Calculated properties

Task: estimate the r2SCAN on HSE06 geometries result for the (In_Si–Cᵢ) defect complex in diamond cubic silicon (charge 0, spin 1/2, about Cs symmetry, nucleus: Si with 1 C at 1.80 Å, 3 Si at 2.33 to 2.48 Å and 1 In at 3.02 Å, 1.8 Å from the atom with the most spin) (remark: sensitive to the k-mesh; rough, as it's sensitive to the k-mesh; the isotropic part lacks core polarization).
Answer: isotropic ²⁹Si hyperfine coupling a 29.0 MHz and axial ²⁹Si hyperfine coupling b (A∥ = a + 2b) -1.25 MHz

Q: What does DD-PBE0 on HSE06 geometries give for the Fe_Si defect in low quartz (silicon dioxide) (charge +1, spin 3/2, about C2 symmetry, nucleus: Si with 4 O at 1.59 to 1.66 Å, 3.21 Å from the atom with the most spin, mean of 2 alike) (remark: the isotropic part lacks core polarization)?
A: The isotropic ²⁹Si hyperfine coupling a is -9.60 MHz and the axial ²⁹Si hyperfine coupling b (A∥ = a + 2b) is -1.22 MHz.

Task: estimate the PBEsol on HSE06 geometries result for the (As_Si–Vac_C) defect complex in 4H-silicon carbide (space group P6₃mc, No. 186) (4H polytype, charge +2, spin 1/2, on the hexagonal site of C and the hexagonal site of Si, about C3v symmetry, nucleus: Si with 3 C at 1.84 to 1.85 Å, 3.18 Å from the atom with the most spin, mean of 3 alike) (remark: the isotropic part lacks core polarization).
Answer: isotropic ²⁹Si hyperfine coupling a -43.3 MHz and axial ²⁹Si hyperfine coupling b (A∥ = a + 2b) -10.9 MHz

Q: What does r2SCAN on HSE06 geometries give for Au on Si's site in beta-Si3N4 (space group P63/m) (charge +1, spin 1, about C1 symmetry, nucleus: Si with 4 N at 1.70 to 1.76 Å, 1.76 Å from the atom with the most spin) (remark: the isotropic part lacks core polarization)?
A: The isotropic ²⁹Si hyperfine coupling a is 6.05 MHz and the axial ²⁹Si hyperfine coupling b (A∥ = a + 2b) is -0.19 MHz.

Q: What does HSE06 give for the (Vac_Ge–Vac_Si) defect complex in zinc-blende SiGe (an ordered alloy, charge -1, spin 1/2, about C1 symmetry, nucleus: Si with 4 Ge at 2.39 to 2.43 Å, 5.88 Å from the atom with the most spin) (remark: the ground state is unsure; sensitive to the k-mesh; the isotropic part lacks core polarization)?
A: The isotropic ²⁹Si hyperfine coupling a is -27.2 MHz and the axial ²⁹Si hyperfine coupling b (A∥ = a + 2b) is -6.07 MHz.

Task: estimate the r2SCAN on HSE06 geometries result for the Vac_N defect in orthorhombic disilicon dinitride oxide (Si₂N₂O) (space group Cmc2₁, No. 36) (charge -2, spin 1/2, about C1 symmetry, nucleus: Si with 1 O at 1.64 Å and 3 N at 1.68 to 1.75 Å, 3.24 Å from the atom with the most spin) (remark: the isotropic part lacks core polarization).
Answer: isotropic ²⁹Si hyperfine coupling a -64.0 MHz and axial ²⁹Si hyperfine coupling b (A∥ = a + 2b) -3.08 MHz